First-principles data

crystal	space group	system	functional	result
cubic AuGa₂	No. 225	at a pressure of 10 GPa	r²SCAN	D(E) averaged from about 0.2 eV below to about 0.2 eV above EF 0.276 states/eV per atom; average Fermi velocity 11.78 10⁵ m/s; free-carrier plasma energy averaged over all directions 8.167 eV; ρ × λ (directional average) 9.924 10⁻¹⁶ Ω m²
cubic LiAg₂Ge	No. 225	-	LDA	D(E) averaged from about 0.2 eV below to about 0.2 eV above EF 0.237 states/eV per atom; average Fermi velocity 10.58 10⁵ m/s
tetragonal SrAg₂Sn₂	No. 139	-	rev-vdW-DF2	D(E) averaged from about 0.2 eV below to about 0.2 eV above EF 0.342 states/eV per atom
hcp Zn	-	-	r²SCAN	D(E) averaged from about 0.2 eV below to about 0.2 eV above EF 0.176 states/eV per atom; average Fermi velocity 15.42 10⁵ m/s
MoZrTiN3	I4mm	-	LDA	D(E) averaged from about 0.2 eV below to about 0.2 eV above EF 0.498 states/eV per atom
breithauptite (NiSb)	No. 194	-	GGA-PBE	D(E) averaged from about 0.2 eV below to about 0.2 eV above EF 0.541 states/eV per atom; average Fermi velocity 5.890 10⁵ m/s
trigonal AgCuTi₂	No. 156	lattice parameters set to AgCuAl₂ values	GGA-PBEsol	D(E) averaged from about 0.2 eV below to about 0.2 eV above EF 0.806 states/eV per atom; average Fermi velocity 2.043 10⁵ m/s; free-carrier plasma energy averaged over all directions 2.274 eV; ωp (basal plane) 2.325 eV; Drude plasma frequency for light polarized along c 2.169 eV; ρ × λ (directional average) 22.04 10⁻¹⁶ Ω m²
cubic LuPd₂Pb	No. 225	lattice parameters set to LuPd₂Sn values	LAK	D(E) averaged from about 0.2 eV below to about 0.2 eV above EF 0.434 states/eV per atom; average Fermi velocity 6.482 10⁵ m/s